{"formula": "cubic InB3N4", "sg": "P-43m, cubic", "case": "under biaxial strain of +0.75% in the (001) plane", "xc": "DFT (PBE)", "electron band mass [m_e]": 0.92}
{"formula": "rhombohedral ordered Al0.25Sc0.25In0.5N", "sg": "R-3m, rhombohedral", "xc": "DFT (r2SCAN)", "electron band mass [m_e]": 0.56}
{"formula": "rhombohedral CaCN2 (calcium cyanamide)", "sg": "R-3m, rhombohedral", "case": "under biaxial strain of -0.8% in the (0001) plane", "xc": "DFT (PBE)", "electron band mass [m_e]": 0.62}
{"formula": "trigonal ordered Mg0.5Zn0.5Se", "sg": "P3m1, trigonal", "xc": "DFT (PBEsol)", "electron band mass [m_e]": 0.13}
{"formula": "cubic calcium fluoride", "case": "under biaxial strain of -3% in the (001) plane", "xc": "DFT (PBEsol)", "electron band mass [m_e]": 0.56}
{"formula": "rock-salt strontium sulfide", "xc": "DFT (PBEsol)", "electron band mass [m_e]": 0.40}
{"formula": "trigonal ScInYN3", "sg": "P3m1, trigonal", "xc": "DFT (PBE)", "electron band mass [m_e]": 0.48}
{"formula": "akimotoite (MgSiO3)", "sg": "R-3", "case": "at 12 GPa", "xc": "DFT (PBE)", "electron band mass [m_e]": 0.41}
{"formula": "cubic Na4HI3", "sg": "Pm-3m, cubic", "xc": "MS2", "electron band mass [m_e]": 0.44}
{"formula": "matlockite-type BaFCl", "sg": "P4/nmm", "xc": "DFT (PBEsol)", "electron band mass [m_e]": 0.55}
{"formula": "wurtzite BeS", "sg": "P63mc", "xc": "PBE+D3(BJ)", "electron band mass [m_e]": 0.42}
{"formula": "calcite (calcium carbonate)", "xc": "DFT (PBEsol)", "electron band mass [m_e]": 1.85}
{"formula": "rhombohedral SnSiO3", "sg": "R-3, rhombohedral", "xc": "DFT (PBE)", "electron band mass [m_e]": 0.84}
{"formula": "alpha-quartz beryllium fluoride", "sg": "P3121, trigonal", "xc": "DFT (PBE)", "electron band mass [m_e]": 0.67}
{"formula": "B1 strontium oxide", "case": "under biaxial strain of +1.5% in the (001) plane", "xc": "DFT (PBEsol)", "electron band mass [m_e]": 0.51, "lab value": "unstrained SrO (Fm-3m): electron mass 0.77 m_e (polaron, Hall mobility)"}
{"formula": "sphalerite (zinc sulfide)", "xc": "DFT (PBEsol)", "electron band mass [m_e]": 0.17, "lab value": "electron mass 0.34 m_e (zincblende, average mass at zone centre)"}
{"formula": "rock-salt rubidium fluoride", "case": "P = 3 GPa", "xc": "DFT-LDA", "electron band mass [m_e]": 0.44}
{"formula": "Al2GaP2As", "sg": "I-4m2", "xc": "DFT (PBEsol)", "remark": "doubtful", "electron band mass [m_e]": 0.33}
{"formula": "T2-MgAl2C2", "sg": "P-3m1", "case": "+1.6% biaxial strain in the (11-20) plane, other dimensions held", "xc": "DFT (PBEsol)", "electron band mass [m_e]": 0.37}
{"formula": "3R-copper gallium oxide", "case": "[0001] axis strained uniaxially by +1.2%", "xc": "MS2", "electron band mass [m_e]": 0.46}
{"formula": "Al3PAs2", "sg": "P3m1", "case": "+2% biaxial strain in the (10-10) plane, other dimensions held", "xc": "DFT (r2SCAN)", "remark": "doubtful", "electron band mass [m_e]": 0.33}
{"formula": "antifluorite sodium sulfide", "xc": "DFT (PBEsol)", "electron band mass [m_e]": 0.28}
{"formula": "hexagonal Li3As (lithium arsenide)", "sg": "P63/mmc, hexagonal", "case": "with the lattice vectors of Li3P", "xc": "DFT (PBEsol)", "electron band mass [m_e]": 0.26}
{"formula": "cubic Rb2Te (rubidium telluride)", "sg": "Fm-3m, cubic", "case": "with the lattice vectors of Rb2Se", "xc": "DFT (PBE)", "electron band mass [m_e]": 0.30}